First-principles data

1. monoclinic ZrO2 in P21/c, Mn on Zr's site, charge -1, spin 2, about C1 symmetry, nucleus: Zr with 7 O at 2.05 to 2.28 Å, 3.13 Å from the atom with the most spin: PBEsol on HSE06 geometries (remark: not checked against measurements) quadrupole coupling eQVzz/h of ⁹¹Zr -23.8 MHz